Calculated properties

compound & space group & system & method & result & experiment \\
\hline
Al$_2$S$_2$Te & I4$_1$md & in the Ga$_2$S$_2$Te lattice & TPSS & m$_e$* 0.60 m0 & - \\
ordered Si$_{0.5}$Ge$_{0.5}$ & P$\bar{3}$m1 & - & r2SCAN+rVV10 & theoretical E$_g$ 0.37 eV & Si0.5Ge0.5 (alloy, amorphous): optical gap = 1.43 eV (film, hydrogenated a-Si,Ge:H, about 50 at.% Ge, magnetron sputtered, Tauc plot) \\